First-principles data

Formula & Symmetry & Case & Method & Remark & Ionization energy [eV] \\
\hline
Sn4TeS7 & - & neutral Sn vacancy (next to 6 S) in a sheet, 36-atom cell & AM05 & doubtful & 6.13 \\
ZnSnSeTe & P63mc & atomically thin sheet, 2 layers & optB86b-vdW+U & doubtful & 6.08 \\
TaInBaO5(110) slab & C2/c & 11.0 Å film & r2SCAN+D3(BJ)-ATM & - & 5.52 \\
PtSnSe & - & (100) film, about 9 Å thick, with Ge for the outermost Sn & DFT (PBEsol) & - & 4.82 \\
CrBr2 & P42/mnm & (001) surface, 7.5 Å film & r2SCAN+rVV10 & - & 5.37 \\
WMoS2Se2 & C2/m & sheet, 2 layers & DFT (r2SCAN) & - & 5.97 \\
In2SrP2(11-20) slab & R-3m & 8.2 Å film & hybrid DFT (HSE06) & - & 3.79 \\
La2Se3 & R-3c & (0001) surface, 6.5 Å film & DFT (PBEsol) & - & 4.42 \\
Zn2BeTe3(100) slab & Imm2 & 4.2 Å film & PBEsol+D3 & - & 5.48 \\
Cs2SrMnBr6 & P-3m1 & (10-10) surface, 20.0 Å film & WC & - & 4.88 \\
monoclinic Cu2SiS3(010) slab & - & 11.0 Å film & hybrid DFT (HSE06) & - & 6.05 \\
In4RbI5 & - & slab cut parallel to the (100) plane, about 11 Å thick ({310} on the underlying cubic axes) & DFT (PBEsol) & - & 4.64 \\